Computed values

According to PET-OMat-S (machine-learned potential), triclinic Ba<sub>3</sub>PbW<sub>2</sub>O<sub>6</sub>F<sub>8</sub> in P1 (remark: without LO-TO splitting) has a highest zone-center phonon of 910 cm⁻¹.
At the MS-PBEl level, metallic silver ((111) in-plane biaxial strain of +1.5%) shows a density of states within about 0.2 eV of the Fermi level of 0.266 states/eV per atom and a mean Fermi velocity of 14.25 10⁵ m/s.